Computed values

[HSE06] h-BN, beryllium-vacancy pair (Be_{B}–V_{N}), at the measured lattice, charge -1, spin 1/2, about C2v symmetry, nucleus: B with 2 N at 1.47 to 1.52 Å, with the most spin, mean of 2 alike (remark: in a test radical the isotropic part was over 25% off the all-electron value): isotropic ¹¹B hyperfine coupling a = 13.1 MHz, axial ¹¹B hyperfine coupling b (A∥ = a + 2b) = 17.0 MHz
[DD-PBE0 on HSE06 geometries] alpha-quartz SiO2 (space group P3221), B on Si's site next to Zr on Si's site, charge 0, spin 1/2, about C1 symmetry, nucleus: B with 4 O at 1.40 to 1.49 Å, part of the defect, 1.48 Å from the atom with the most spin: isotropic ¹¹B hyperfine coupling a = -25.5 MHz, axial ¹¹B hyperfine coupling b (A∥ = a + 2b) = -2.79 MHz, quadrupole coupling eQVzz/h of ¹¹B = 1.08 MHz, net spin on the atom (in its Voronoi cell) = -0.019 electrons
[DD-PBE0 on HSE06 geometries] wurtzite AlN (space group P63mc), B on Al's site next to Li on Al's site, charge -1, spin 1/2, about C1 symmetry, nucleus: B with 4 N at 1.60 to 1.67 Å, part of the defect, 1.6 Å from the atom with the most spin: isotropic ¹¹B hyperfine coupling a = -22.5 MHz, axial ¹¹B hyperfine coupling b (A∥ = a + 2b) = 2.52 MHz, quadrupole coupling eQVzz/h of ¹¹B = 0.33 MHz, net spin on the atom (in its Voronoi cell) = -0.013 electrons